Calculated properties

r2SCAN+rVV10 gives KNbO3 in its perovskite form ((001) film at +1% biaxial strain, space group Amm2) (remark: not checked against measurements) an average K–ligand bond length of 2.832 Å, a shortest K bond length of 2.732 Å, a K-site ECoN of 11.8, a greatest distance of any K atom from its ideal site of 0.12 Å, an average Nb–ligand bond length of 1.966 Å and a shortest Nb bond length of 1.877 Å.